PBEsol gives AgRu<sub>2</sub>W in Ama2 a volume of 14.5 Å³/atom.
BLYP+SOC gives L12 TiCo3 in Pm-3m a density of states within about 0.2 eV of the Fermi level of 1.248 states/eV per atom, a largest spin moment on one atom of 1.026 μB and a largest orbital moment on one atom, in size of 0.056 μB.
r2SCAN gives Au<sub>2</sub>CuMg<sub>3</sub> in Cmmm a density of states within about 0.2 eV of the Fermi level of 0.271 states/eV per atom.
r2SCAN+SOC gives Ga<sub>2</sub>IrSc in Cmcm (at a pressure of 4.5 GPa) a density of states within about 0.2 eV of the Fermi level of 0.522 states/eV per atom.
PBEsol+D3(BJ) gives ordered RbCl<sub>0.25</sub>Br<sub>0.75</sub> in Pm-3m (remark: without LO-TO splitting) a top optical phonon of 114 cm-1.
PBEsol predicts that MgCdZn3S5 in R3m (+2% uniaxial strain along [1-100], other dimensions held) (remark: without LO-TO splitting) has a top optical phonon of 379 cm-1.
PBEsol predicts that Mg2CdZnTe4 in P-4m2 (at 3 GPa) has a volume of 30.2 Å³/atom.
vdW-DF3-opt2 predicts that Tl2PdCl3Br in Amm2 has a volume of 30.6 Å³/atom.
LDA gives OPb<sub>3</sub>Sn in Pm-3m a bulk modulus of 68 GPa.
r2SCAN predicts that LaSiZn<sub>3</sub> in P4mm has an energy of formation of -0.43 eV/atom.
PET-OMat-S (machine-learned potential) gives Y2Sc2AlN5 in R-3m an elastic constant C44 of 112.1 GPa, a Poisson's ratio (Hill average) of 0.243, a longitudinal speed of sound in a polycrystal of 8.050 km/s, a transverse speed of sound in a polycrystal of 4.689 km/s and an elastic Debye temperature of 673.4 K.
r2SCAN gives Lu<sub>2</sub>Se<sub>7</sub>Si<sub>2</sub> in C2/m a density of 5.257 g/cm³, a mean distance to the nearest neighbour of 2.354 Å, a lattice constant a of 9.043 Å, a lattice constant b of 11.17 Å, a lattice constant c of 6.141 Å and a β of the conventional cell of 102.4 °.